{"compound": "zinc-blende InSb", "space_group": "F-43m, no. 216", "system": "B_i center", "method": "r2SCAN+rVV10", "distance from the B atom to its nearest neighbour, In (charge +1) [Å]": 2.24}